Calculated properties

La2Cu2Ga3 [#63]
functional: r²SCAN
mean Bader charge (La): 1.41 e
mean Bader charge (Cu): -0.42 e
mean Bader charge (Ga): -0.66 e

PuSI [Pmmn]
functional: r2SCAN+rVV10
mean Bader charge (Pu): 1.81 e
mean Bader charge (S): -1.22 e
mean Bader charge (I): -0.60 e

TiFePt6 [#123]
functional: r²SCAN
mean Bader charge (Ti): 1.70 e
mean Bader charge (Fe): 1.04 e
mean Bader charge (Pt): -0.46 e

SrAu3In4 [#123]
functional: r²SCAN
mean Bader charge (Sr): 1.47 e
mean Bader charge (Au): -1.10 e
mean Bader charge (In): 0.46 e